| compound | case | functional | remark | log10 of the rate of crossing the barrier in s⁻¹ (from the gas at 1 Torr, per free site, 300 °C) | log10 of the rate of crossing the barrier in s⁻¹ (from the gas at 1 Torr, per free site, 400 °C) | log10 of the rate constant of crossing the barrier in s⁻¹ (from the adsorbed state, 100 °C) | log10 of the rate constant of crossing the barrier in s⁻¹ (from the adsorbed state, 200 °C) | log10 of the rate constant of crossing the barrier in s⁻¹ (from the adsorbed state, 300 °C) | log10 of the rate constant of crossing the barrier in s⁻¹ (from the adsorbed state, 400 °C) |
|---|---|---|---|---|---|---|---|---|---|
| α-cristobalite SiO2(101) with 4.9 single silanols per nm² | reaction O-SnBr3* + NH3 → O-SnBr2(NH2)* + HBr (co-reactant's ligand exchange; following O-H* + SnBr4 → O-SnBr3* + HBr; the grafted Sn is bonded to one O of the surface), 1.63 nm² cell | transition-state theory on HSE06-D3(BJ)//r2SCAN+rVV10 with a ωB97M-V cluster correction | r2SCAN+rVV10 missed its lab check on barriers; the products lie above the transition state | -1.8 | -1.4 | -6.7 | -2.7 | 0.0 | 1.8 |